Computed values

crystal  case  theory  remark  result
a-SiO2 surface at a coverage of 4.1 OH/nm²  band of the wag of SiH2 bonded to I and O (one mode per cell) at the reacting site after the step O-H* + SiH2I2 → O-SiH2I* + HI, 1.5 nm² per periodic cell  r²SCAN+rVV10  not checked against measurements; one small patch, and a learned potential made the glass; the product may have lower forms  IR intensity per cell with the field normal to the surface 1.3 km/mol
otherwise H-terminated Si(001)-2×1  band of the bend of SiH bonded to Cl and two Si (the higher in wavenumber of 2 such; one mode per cell) at the reacting site before the step Cl* + H* → HCl(g) (with one atom from each of two neighbouring top atoms that aren't dimerised (SiH-Cl and SiH-H); each site atom also has an outer H), 2.4 nm² per periodic cell  PBEsol  not checked against measurements; rough, from few k-points  in-plane IR intensity per cell (x + y) 2.6 km/mol
hydroxylated (0001) surface of α-Al2O3 at a bridging OH coverage of 15.3 nm⁻²  band of the rock of CH3 bonded to C (the lower in wavenumber of 2 such; 2 modes per cell) at the reacting site after the step O-H* + Hf(MeCp)2Me(OMe) → O-Hf(MeCp)2(OMe)* + CH4, 1.4 nm² per periodic cell  PBEsol  not checked against measurements; the product may have lower forms; rough, from few k-points  in-plane IR intensity per cell (x + y) 1.7 km/mol
(0001) surface of β-Si3N4 bearing 6.0 NH2 and 6.0 NH per square nanometer  band of the antisymmetric Si-H stretch of SiH3 bonded to N (one mode per cell) at the reacting site after the step N-H* + SiH3(NiPr2) → N-SiH3* + HNiPr2, 1.5 nm² per periodic cell  r²SCAN+rVV10  not checked against measurements; the product may have lower forms  IR intensity per cell with the field normal to the surface 0.5 km/mol
AlN(0001), with NH2 on three in four of the top Al atoms and NH3 on the rest  band of the Al-N stretch of NH2 bonded to Al (mixed with the motion of the slab's own bonds; wag of NH2 bonded to Al; the lower in wavenumber of 2 such; 11 modes per cell), 1.0 nm² cell  PBEsol  not checked against measurements; the slab has an unscreened polarization field  IR intensity per cell with the field normal to the surface 39 km/mol
diamond(111), with one H on each top C atom  band of the symmetric C-H stretch of CH3 bonded to Si (3 modes per cell) at the reacting site after the step C-H* + SiMe3(NMe2) → C-SiMe3* + HNMe2, 0.9 nm² cell  PBEsol  not checked against measurements; the product may have lower forms; rough, from few k-points  in-plane IR intensity per cell (x + y) 6.7 km/mol
otherwise H-terminated Ge(001)-2×1  band of the rock of GeH3 bonded to Ge (2 modes per cell) at the reacting site before the step GeH3* → GeH* + H2(g) (at the two atoms of one dimer (Ge-GeH3 and Ge-H)), 2.6 nm² per periodic cell  r²SCAN+rVV10  not checked against measurements; this method's intensities are noisy on Si and Ge, and weak ones by twofold or more  IR intensity per cell with the field normal to the surface 0.5 km/mol
hydroxylated (-111) surface of monoclinic HfO2 with 2.3 terminal OH/nm² and 2.3 bridging OH/nm²  band of the O-H stretch of hydrogen-bonded OH bonded to two Hf (the lower in wavenumber of 2 such; one mode per cell) at the reacting site before the step (O)2HfCl2* + H2O → (O)2HfCl(OH)* + HCl (earlier: HfCl4 binds at O-H and loses Cl as HCl, then the grafted group loses Cl as HCl to another O-H), 1.3 nm² per periodic cell  rev-vdW-DF2  not checked against measurements  IR intensity per cell with the field normal to the surface 25 km/mol
hydroxyl-terminated bixbyite In2O3(111) with 3.4 bridging OH groups per square nanometer  band of the bend of OH bonded to three In (the lower in wavenumber of 2 such; 3 modes per cell) at the reacting site before the step O-H* + HfCl4 → O-HfCl3* + HCl, 1.8 nm² per periodic cell  rev-vdW-DF2  not checked against measurements  IR intensity per cell with the field normal to the surface 5.2 km/mol
clean Ru(0001)  band of the N-H stretch of NH bonded to N and two Ru (one mode per cell) at the reacting site after the step N2H4 → NHNH2* + H* (N2H4 dissociates at a bond to H), 1.0 nm² per periodic cell  PBEsol  not checked against measurements; the product may have lower forms  IR intensity per cell with the field normal to the surface 3.0 km/mol
clean Si0.75Ge0.25(001)-2×1  band of the Si-H stretch of SiH bonded to Ge and two Si (one mode per cell) at the reacting site after the step SiH2Cl2(g) → SiHCl2* + H* (at the two atoms of one dimer (bare Si and bare Si)), 2.4 nm² per periodic cell  PBEsol  not checked against measurements; the product may have lower forms; rough, from few k-points  in-plane IR intensity per cell (x + y) 5.0 km/mol